r2SCAN gives the Ni2AuZn (100) surface (space group Pmmn) (4.2 Å slab) a density of states within about 0.2 eV of the Fermi energy of 1.275 states/eV per atom. HSEsol gives the ordered HgSe0.5Te0.5 (110) surface (space group I-42d) (9.0 Å slab) an EA of 4.35 eV. SevenNet-0 (machine-learned potential) predicts that RbMgBi (space group P4/nmm) has a heat of formation of -0.47 eV atom⁻¹. HSE06 predicts that NbRuAu (space group Cmcm) has a density of states within about 0.4 eV of the Fermi energy of 0.346 states/eV per atom. HSE12s gives the (100) surface of CsSrCl3 (space group P4/mbm) (7.8 Å film) a theoretical direct band gap of 6.243 eV. r2SCAN gives the NbW (010) surface (space group Cmmm) (11.3 Å slab) a surface energy of 2.82 J/m^2. r2SCAN gives the SrMg4Ag2 (001) surface (space group P4_2/mnm) (9.1 Å slab) a density of states within about 0.2 eV of the Fermi energy of 0.319 states/eV per atom. PBEsol predicts that a substitutional arsenic impurity at the phosphorus site (As_{P}) (next to 3 Ir and 6 Mg) in MgIrP (space group P-62m) (doped with 16.7% arsenic) has a density of states within about 0.4 eV of the Fermi energy of 0.282 states/eV per atom. PBEsol gives a neutral copper vacancy (V_{Cu}) in ScCu4ZnAl2 (space group P4/mmm) (32 atoms/cell) a density of states within about 0.4 eV of the Fermi energy of 0.378 states/eV per atom. r2SCAN predicts that ordered GaP0.375As0.625 (space group P2) has a cell length a of 7.899 Å, a lattice constant b of 5.583 Å and a unit cell dimension c of 8.826 Å. LDA gives WSnS4 (space group Cm) a density of states within about 0.4 eV of the Fermi energy of 0.414 states/eV per atom. HSE03 gives the CrP2 (100) surface (space group C2/m) (10.6 Å slab) a density of states within about 0.2 eV of the Fermi energy of 0.255 states/eV per atom. r2SCAN gives the Zr4CoAg (110) surface (space group P4/mmm) (6.8 Å slab) (remark: doubtful) a vacuum work function of 3.79 eV. PBEsol predicts that Pt substituting for Ti (14-fold site) in Ti (space group P6/mmm) (1 in 36) has a density of states within about 0.4 eV of the Fermi energy of 1.155 states/eV per atom. optB88-vdW predicts that a neutral bismuth-on-gold antisite defect (Bi_{Au}) in Pd3AuBi2Sb6 (space group R-3) (48-atom supercell, referenced to the pure elements) (remark: doubtful: it includes the strain energy of another functional's geometry) has an E_f of 1.41 eV. BEEF-vdW gives Eu2Mg4SiGe3 (space group Amm2) (remark: doubtful: it includes the strain energy of another functional's geometry) a heat of formation of -0.41 eV atom⁻¹. r²SCAN+D3(BJ) predicts that a neutral O interstitial in Ta10Ga6C (space group P-31m) (34-atom cell, from the pure elements) has an E_f of -3.31 eV. HISS gives the NaGeBiTe3 (11-20) surface (space group P3m1) (10.8 Å slab) a theoretical Eg of 1.29 eV. PET-OMat-S (machine-learned potential) predicts that a substitutional antimony impurity at the calcium site (Sb_{Ca}) (8-fold site) in Ca4IrO6 (space group R-3c) (1 of 16 replaced) has a substitution energy E_sub of 4.19 eV. HSE06 predicts that the MgGa5 (010) surface (space group C2/m) (8.0 Å slab) (remark: doubtful: it includes the strain energy of another functional's geometry) has a surface energy of 0.64 J/m^2. r2SCAN gives Zr2GaN (space group R3m) a density of states within about 0.2 eV of the Fermi energy of 0.386 states/eV per atom and an average band velocity magnitude at EF of 4.645 10⁵ m/s. WC predicts that a slab cut parallel to the (100) plane of SrPtAuSn2 (about 9 Å thick, orientation given in the ordered crystal's axes, with germanium in place of the outermost tin) (remark: doubtful) has a density of states within about 0.2 eV of the Fermi energy of 0.543 states/eV per atom. r2SCAN gives a substitutional thallium impurity at the tin site (Tl_{Sn}) in rock salt SnTe (1 of 16 replaced) (remark: doubtful) a substitution energy E_sub of -0.07 eV. vdW-DF2 predicts that the (11-20) surface of PtPd2Au (space group C2/m) (8.3 Å film) has a vacuum work function of 5.15 eV. PET-MAD-S 1.6 (machine-learned potential) predicts that Ba2Mg4AgAuSi2 (space group Amm2) has a volume per atom of 24.8 Å^3/atom. r²SCAN+SOC predicts that neutral carbon at an interstitial site (C_{i}) in ZrIr2Cu (space group P4/mmm) (32 atoms/cell) has a density of states within about 0.4 eV of the Fermi energy of 0.460 states/eV per atom. HSE06 gives Al4Zr2C5 (space group R-3m) a density of states within about 0.4 eV of the Fermi energy of 0.107 states/eV per atom. PBEsol gives B8C4Se3S (space group C2) a maximum zone-centre vibrational frequency of the computational cell of 998.3 1/cm, a median optical excitation energy of 6.575 eV and an energy relative to the composition-weighted average of B2CS and B2CSe in their I-42d forms of 11.20 meV atom⁻¹. PBEsol predicts that the Mg5In2Sn2 (001) surface (space group C2/m) (6.2 Å slab) has a surface energy of 0.65 J/m^2. N12 gives the TiNb4 (110) surface (space group C2/m) (13.0 Å slab) (remark: doubtful: it includes the strain energy of another functional's geometry) a surface energy of 2.59 J/m^2. r2SCAN gives a neutral O interstitial in NiAl (space group P-3m1) (54-atom cell) a maximum host-atom displacement of 0.189 Å. r2SCAN predicts that a substitutional zinc impurity at the tin site (Zn_{Sn}) in Rh3Sn (space group Pm-3m) (1 of 8 replaced) (remark: doubtful) has a substitution energy E_sub of 0.67 eV.